First-principles data

r2SCAN+rVV10 predicts that Cu2TiS3 (Cc) (no spin) has a theoretical density of 4.09 g/cm^3 and a cohesion energy of 4.61 eV atom⁻¹. DFT-r2SCAN predicts that Li6O2(O2) (C2/m) has a theoretical density of 2.11 g/cm^3 and a cohesion energy of 3.85 eV atom⁻¹. DFT-r2SCAN gives Mn₅Ge₃ (Pbam, orthorhombic) a theoretical density of 6.75 g/cm^3, a cohesion energy of 3.61 eV atom⁻¹ and a N(E_F) of 0.371 per eV per atom. r2SCAN+rVV10 gives Zn₂BeIn₄Te₉ (C2, monoclinic) a theoretical density of 5.63 g/cm^3, an E_hull (compound itself excluded from the hull) of 18 meV atom⁻¹ and a cohesion energy of 2.98 eV atom⁻¹. DFT-r2SCAN gives Hf₆FeSb₂ (P-62m, hexagonal) a theoretical density of 12.29 g/cm^3, a cohesion energy of 5.77 eV atom⁻¹ and a N(E_F) of 0.544 per eV per atom. DFT-r2SCAN predicts that Mg2Cr5C3 (Pm) has a theoretical density of 4.67 g/cm^3, an E_hull (compound itself excluded from the hull) of 81 meV atom⁻¹, a cohesion energy of 4.29 eV atom⁻¹ and a N(E_F) of 0.43 per eV per atom. DFT-r2SCAN gives BaSn (Pm-3m, cubic) a theoretical density of 5.57 g/cm^3, a cohesion energy of 3.27 eV atom⁻¹ and a N(E_F) of 0.621 per eV per atom. DFT-r2SCAN gives Na4CdOF4 (P4/mmm) a theoretical density of 3.99 g/cm^3, an E_hull (compound itself excluded from the hull) of 32 meV atom⁻¹ and a cohesion energy of 3.75 eV atom⁻¹. DFT-r2SCAN predicts that Mg₈VO₉ (I4/mmm, tetragonal) has a theoretical density of 3.83 g/cm^3, an E_hull (compound itself excluded from the hull) of 10 meV atom⁻¹ and a cohesion energy of 5.32 eV atom⁻¹. r2SCAN+rVV10 predicts that BiCuSe₂ (P3m1, trigonal) has a theoretical density of 7.41 g/cm^3, an E_hull (compound itself excluded from the hull) of 26 meV atom⁻¹ and a cohesion energy of 3.33 eV atom⁻¹. r2SCAN+rVV10 predicts that Co₂Al₂S₅ (C2, monoclinic) has a theoretical density of 3.11 g/cm^3, an E_hull (compound itself excluded from the hull) of 39 meV atom⁻¹ and a cohesion energy of 4.55 eV atom⁻¹. DFT-r2SCAN gives Si₂O₃F₂ (P6mm, hexagonal) a theoretical density of 2.03 g/cm^3, an E_hull (compound itself excluded from the hull) of 33 meV atom⁻¹ and a cohesion energy of 5.93 eV atom⁻¹. DFT-r2SCAN predicts that WNiRu (Cmcm) has a theoretical density of 14.12 g/cm^3, a cohesion energy of 6.23 eV atom⁻¹ and a N(E_F) of 0.447 per eV per atom. r2SCAN+U gives pyroxmangite (manganese metasilicate) (P-1, triclinic) a theoretical density of 3.75 g/cm^3 and an E_hull (compound itself excluded from the hull) of -5 meV atom⁻¹. Experimentally, MnSiO3 (rhodonite, P-1) has a density of 3.67 g/cm³ (single crystal, natural mineral, may contain Ca). DFT-PBEsol predicts that Cr₃Co₂SiC (Fd-3m, cubic) has a theoretical density of 7.41 g/cm^3, an E_hull (compound itself excluded from the hull) of 23 meV atom⁻¹ and a N(E_F) of 0.90 per eV per atom. r2SCAN+rVV10 predicts that AuSiNS (P2₁/c, monoclinic) has a theoretical density of 6.68 g/cm^3, an E_hull (compound itself excluded from the hull) of 110 meV atom⁻¹ and a cohesion energy of 4.77 eV atom⁻¹. r2SCAN+U gives GaVO₃ (C2/c, monoclinic) a theoretical density of 5.17 g/cm^3. r2SCAN+rVV10 predicts that BiP₂O₆F (P-1, triclinic) has a theoretical density of 4.88 g/cm^3, an E_hull (compound itself excluded from the hull) of -11 meV atom⁻¹ and a cohesion energy of 5.04 eV atom⁻¹. DFT-r2SCAN predicts that TiTa₃N₆ (C2, monoclinic) has a theoretical density of 9.51 g/cm^3, an E_hull (compound itself excluded from the hull) of 58 meV atom⁻¹, a cohesion energy of 7.08 eV atom⁻¹ and a N(E_F) of 0.10 per eV per atom. r2SCAN+rVV10 predicts that In2SbTe2 (Pm) has a theoretical density of 5.46 g/cm^3, an E_hull (compound itself excluded from the hull) of 26 meV atom⁻¹ and a cohesion energy of 2.94 eV atom⁻¹. DFT-r2SCAN predicts that Co₂IrAl₄ (I4/mmm, tetragonal) has a theoretical density of 7.26 g/cm^3, a cohesion energy of 4.98 eV atom⁻¹ and a N(E_F) of 0.271 per eV per atom. DFT-r2SCAN predicts that B20 rhodium silicide (P2₁3, cubic) has a theoretical density of 8.48 g/cm^3, an E_hull (compound itself excluded from the hull) of 39 meV atom⁻¹, a cohesion energy of 5.86 eV atom⁻¹ and a N(E_F) of 0.12 per eV per atom. When it is measured, the density is 8.51 g/cm³ (cubic). DFT-r2SCAN gives LiCaAs (P4/nmm, tetragonal) a theoretical density of 3.26 g/cm^3, an E_hull (compound itself excluded from the hull) of 18 meV atom⁻¹ and a cohesion energy of 3.39 eV atom⁻¹. DFT-r2SCAN predicts that Ti2Zn3Si (P63/mmc) has a theoretical density of 6.16 g/cm^3, an E_hull (compound itself excluded from the hull) of 107 meV atom⁻¹, a cohesion energy of 3.40 eV atom⁻¹ and a N(E_F) of 0.54 per eV per atom. DFT-r2SCAN gives Ba2HfReN5 (Imma) a theoretical density of 7.75 g/cm^3, an E_hull (compound itself excluded from the hull) of -72 meV atom⁻¹ and a cohesion energy of 5.84 eV atom⁻¹. r2SCAN+rVV10 gives BiInNbTe5 (P1) a theoretical density of 6.63 g/cm^3, an E_hull (compound itself excluded from the hull) of 39 meV atom⁻¹, a cohesion energy of 3.44 eV atom⁻¹ and a N(E_F) of 0.24 per eV per atom. HSE06+D3 gives NdTiTe₃ (Pnma, orthorhombic) a theoretical density of 7.38 g/cm^3. r2SCAN+rVV10 gives YHfSnN₃ (P2₁/m, monoclinic) a theoretical density of 7.29 g/cm^3 and a cohesion energy of 6.05 eV atom⁻¹. DFT-r2SCAN predicts that ZrSi6 (Pmma) has a theoretical density of 3.44 g/cm^3, an E_hull (compound itself excluded from the hull) of 226 meV atom⁻¹, a cohesion energy of 4.87 eV atom⁻¹ and a N(E_F) of 0.30 per eV per atom. r2SCAN+rVV10 gives 1T-silicon ditelluride (P-3m1, trigonal) (spin-paired calculation) a theoretical density of 5.62 g/cm^3, a cohesion energy of 3.24 eV atom⁻¹ and a N(E_F) of 0.489 per eV per atom. In experiments on SiTe2 (phase not stated), the density is 4.39 g/cm³. r2SCAN+rVV10 predicts that NdPd₃H₄ (Fm-3m, cubic) has a theoretical density of 8.68 g/cm^3, an E_hull (compound itself excluded from the hull) of 55 meV atom⁻¹ and a N(E_F) of 0.34 per eV per atom. r2SCAN+U gives Ni₂WO₆ (P3, trigonal) a theoretical density of 5.58 g/cm^3 and an E_hull (compound itself excluded from the hull) of 72 meV atom⁻¹.